Computed values

Formula & Symmetry & Functional & Result \\
\hline
Ca2MnAlSe5 & Cmc2_1 & DFT (r2SCAN) & magnitude of CQ(Al) 4.83 MHz; highest pure quadrupole resonance frequency of aluminum 1.39 MHz \\
C2H3BF4LiN & P2_1/c & r2SCAN+rVV10 & magnitude of CQ(B) 0.375 MHz; highest pure quadrupole resonance frequency of boron 0.189 MHz; electric field gradient (EFG) Vzz at nitrogen nuclei -6.64 ×10²¹ V/m²; η of the EFG at N 0.01; magnitude of CQ(N) 3.28 MHz; highest pure quadrupole resonance frequency of nitrogen 2.47 MHz \\
Zr2NiSiP & P63/mmc & DFT (r2SCAN) & magnitude of CQ(Ni) 7.98 MHz; highest pure quadrupole resonance frequency of nickel 3.99 MHz; electric field gradient (EFG) Vzz at silicon nuclei 1.91 ×10²¹ V/m²; η of the EFG at Si 0.00; electric field gradient (EFG) Vzz at phosphorus nuclei 1.84 ×10²¹ V/m²; η of the EFG at P 0.00 \\
Tl2PbCuF6 & P-1 & r2SCAN+U & magnitude of CQ(Cu) 125 MHz; highest pure quadrupole resonance frequency of copper 62.7 MHz \\
KSb4O6I & P6/mmm & DFT (r2SCAN) & magnitude of CQ(Sb) 402 MHz; highest pure quadrupole resonance frequency of antimony 121 MHz; electric field gradient (EFG) Vzz at oxygen nuclei 7.88 ×10²¹ V/m²; η of the EFG at O 0.73; magnitude of CQ(O) 4.88 MHz; highest pure quadrupole resonance frequency of oxygen 1.35 MHz \\
LaMg2Sn2 & P4/mmm & DFT (r2SCAN) & magnitude of CQ(Mg) 2.90 MHz; highest pure quadrupole resonance frequency of magnesium 0.853 MHz; electric field gradient (EFG) Vzz at tin nuclei 13.2 ×10²¹ V/m²; η of the EFG at Sn 0.00 \\
CuInTeS & Cc & r2SCAN+rVV10 & magnitude of CQ(In) 23.4 MHz; highest pure quadrupole resonance frequency of indium 3.87 MHz; electric field gradient (EFG) Vzz at tellurium nuclei -27.3 ×10²¹ V/m²; η of the EFG at Te 0.34; electric field gradient (EFG) Vzz at sulfur nuclei -5.58 ×10²¹ V/m²; η of the EFG at S 0.94 \\
Ni2In-type MnCoSi & P6_3/mmc & DFT (r2SCAN) & magnitude of CQ(Co) 66.9 MHz; highest pure quadrupole resonance frequency of cobalt 14.3 MHz; electric field gradient (EFG) Vzz at silicon nuclei 5.32 ×10²¹ V/m²; η of the EFG at Si 0.00 \\
La2CrTaN5 & P2_1 & DFT (r2SCAN) & magnitude of CQ(Ta) 1854 MHz; highest pure quadrupole resonance frequency of tantalum 389 MHz \\
PbCdZnF6 & P-31c & DFT (r2SCAN) & magnitude of CQ(Zn) 1.93 MHz; highest pure quadrupole resonance frequency of zinc 0.579 MHz; electric field gradient (EFG) Vzz at fluorine nuclei -6.25 ×10²¹ V/m²; η of the EFG at F 0.24 \\
LiBaAuS2 & P2/c & r2SCAN+rVV10 & magnitude of CQ(Ba) 33.9 MHz; highest pure quadrupole resonance frequency of barium 17.0 MHz; electric field gradient (EFG) Vzz at sulfur nuclei 9.65 ×10²¹ V/m²; η of the EFG at S 0.01; magnitude of CQ(S) 16.2 MHz; highest pure quadrupole resonance frequency of sulfur 8.09 MHz \\
Ba3SrCa5 & P63/mcm & DFT (r2SCAN) & magnitude of CQ(Sr) 20.4 MHz; highest pure quadrupole resonance frequency of strontium 3.39 MHz \\
C3H7NNiO7 & P2_12_12_1 & r2SCAN+U+rVV10 & magnitude of CQ(Ni) 4.76 MHz; highest pure quadrupole resonance frequency of nickel 2.59 MHz \\
Sr2GeO4 & Fddd & DFT (r2SCAN) & magnitude of CQ(Ge) 23.6 MHz; highest pure quadrupole resonance frequency of germanium 3.84 MHz; electric field gradient (EFG) Vzz at oxygen nuclei 8.18 ×10²¹ V/m²; η of the EFG at O 0.20; magnitude of CQ(O) 5.06 MHz; highest pure quadrupole resonance frequency of oxygen 1.51 MHz \\
Ti2NbAlB8 & P6/mmm & DFT (r2SCAN) & magnitude of CQ(Nb) 32.6 MHz; highest pure quadrupole resonance frequency of niobium 5.44 MHz; electric field gradient (EFG) Vzz at aluminum nuclei 0.78 ×10²¹ V/m²; η of the EFG at Al 0.00; magnitude of CQ(Al) 2.75 MHz; highest pure quadrupole resonance frequency of aluminum 0.825 MHz \\
C16H10ClN3O2Zn & P2_1/m & r2SCAN+rVV10 & magnitude of CQ(O) 6.48 MHz; highest pure quadrupole resonance frequency of oxygen 1.80 MHz; electric field gradient (EFG) Vzz at chlorine nuclei 9.78 ×10²¹ V/m²; η of the EFG at Cl 0.05; magnitude of CQ(Cl) 19.3 MHz; highest pure quadrupole resonance frequency of chlorine 9.67 MHz \\